DFT-r2SCAN run on AlNi9Mn2 (P4/mmm, No. 123) finished: closest Ni–Al contact distance = 2.49 Å, Ni–Ni nearest-neighbor distance = 2.49 Å, closest Mn–Ni contact distance = 2.51 Å
DFT-r2SCAN run on SrEuNb4O12 (Amm2) finished: closest Nb–O contact distance = 1.89 Å, closest Eu–O contact distance = 2.47 Å, closest Sr–O contact distance = 2.54 Å